First-principles data

Q: What does PBEsol give for SnPbZrTiO6 in Imm2?
A: The average distance from Sn to its 8 nearest neighbors is 2.632 Å.